First-principles data

Ag impurity at the Σ9 (221)[1$\bar{1}$0] symmetric tilt grain boundary in face-centered cubic Cu, solute at the Cu site with the most free volume, 1 atom per 0.77 nm² by r2SCAN meta-GGA (remark: this method missed its lab check) -> segregation energy from a substitutional site in bulk Cu (negative if bound) -0.24 eV